Calculated properties

Task: estimate the HSE06+D3 result for SrCaSn (space group Pnma).
Answer: computed bandgap energy 0.6 eV

Q: What does HSE06 with spin-orbit coupling give for Sr2Cu2ZrS5 (space group C2/m)?
A: The computed bandgap energy is 0.9 eV.